DFT results

When C on S's site beside C on S's site in the same plane in free-standing monolayer 2H-MoS2 is calculated with rev-vdW-DF2, the favored charge state with the Fermi energy at the gap centre is 0.00 e.
We ran r2SCAN+rVV10 on a single Se interstitial in the interior of a freestanding, 2% biaxially tensile-strained 2H-WSe$_2$ monolayer and found that its favored charge state with the Fermi energy at the gap centre is 0.00 e.